Computed values

## Ca2MgHgAs4 in I-4m2
HSE06 results
calculated band gap E_g: 0.00 eV

## ZnAsP in I2₁2₁2₁
HSE06 results
calculated band gap E_g: 1.29 eV

## Sc₃As₂Se in P6₃/mmc
HSE06 results
calculated band gap E_g: 0.00 eV

## Ba₂ScBiO₆ in P4/mmm, P4/mmm site ordering, fraction of unlike pairs = 67%
r²SCAN0 results
calculated band gap E_g: 3.06 eV

## CO2 in Pbcn, at 1.5 GPa
evGW0@r²SCAN results
calculated band gap E_g: 11.02 eV

## Pd₅AuAgIn₅ in Cm, -1% equibiaxial strain in (100)
WC results
calculated band gap E_g: 0.00 eV

## CoNiCu₄Al₄ in Cm, +1% axial strain along [001] at fixed cross-section
r2SCAN results
calculated band gap E_g: 0.00 eV

## pyrite-type GeN₂, -1% equibiaxial strain in (001)
GW (G0W0@PBEsol) results
calculated band gap E_g: 3.89 eV

## Be₄Mg₂SeTe₅ in Cm
HSE06 results
calculated band gap E_g: 2.94 eV

## In₂Ga₃As₂Sb₃ in R3m, +0.8% equibiaxial strain in (0001)
r2SCAN results
calculated band gap E_g: 0.00 eV

## V₂Se₅ in Pmmn
r2SCAN results
calculated band gap E_g: 0.33 eV

## V₂MoC₂ in Cmc2₁
MS-B86bl results
calculated band gap E_g: 0.00 eV

## calcite-type iron borate in R3̄c
r2SCAN results
calculated band gap E_g: 1.67 eV

## GeSiC in I4̄m2
SCAN results
calculated band gap E_g: 0.00 eV

## TiCrP in P6̄2m, +0.8% equibiaxial strain in (0001)
optB88-vdW results
calculated band gap E_g: 0.00 eV

## LiH₄PCO₃ in P2₁/c, +2.4% axial strain along [010] at fixed cross-section
r²SCAN+D3(BJ)-ATM results
calculated band gap E_g: 6.38 eV

## MgSnO₂ in Imma
GW (G0W0@HSE06) results
calculated band gap E_g: 3.18 eV

## SiO₂ (silica) in P2₁/c, -0.75% equibiaxial strain in (100)
PBEsol results
calculated band gap E_g: 5.65 eV
lab value: unstrained SiO2 (quartz, P3121): band gap = 9.0 eV (approximate)

## Ti4CoNi3 in Cm, Cm order with 50% unlike pairs
HSE06 results
calculated band gap E_g: 0.00 eV

## Pt4Ag3Sn in I4/mmm
PBEsol results
calculated band gap E_g: 0.00 eV

## C₈H₁₂S₄ in P1̄, 0.5 GPa
HSE06+D3 results
calculated band gap E_g: 2.71 eV

## Na₅CuAs₂ in R3̄m
r²SCAN+D3(BJ) results
calculated band gap E_g: 0.84 eV

## Ba₂SrI₆ in P6̄2m, uniaxial [112̄0] strain of +0.8%
WC results
calculated band gap E_g: 2.77 eV

## CBrN in P4/nmm, 1.5 GPa
DD-PBE0 results
calculated band gap E_g: 8.07 eV

## Mg₃Al₃Si₂TaO₁₄ in P321
evGW0@r²SCAN results
calculated band gap E_g: 7.44 eV

## C₅₂H₄₆O₄ in P1̄, 4 GPa
r²SCAN+D3(BJ) results
remark: doubtful: the cell isn't fully relaxed
calculated band gap E_g: 1.82 eV

## C₆H₁₈Cr₂N₁₂ in R3̄
r2SCAN results
calculated band gap E_g: 2.90 eV

## Rb₂CoF₆ in Fm3̄m, uniaxial [001] strain of -2.4%
AM05 results
calculated band gap E_g: 0.00 eV

## SnPbGe₄Si₁₀ in Amm2, +1.5% equibiaxial strain in (010)
HSE06 results
calculated band gap E_g: 0.86 eV

## Ti₃Co₂Si₃ in Cmcm
SCAN results
calculated band gap E_g: 0.00 eV

## CmSe₂ in P4/nmm
MS-B86bl results
calculated band gap E_g: 0.00 eV

## half-Heusler TiNiGe, uniaxial [111] strain of +0.8%
SCAN results
calculated band gap E_g: 0.71 eV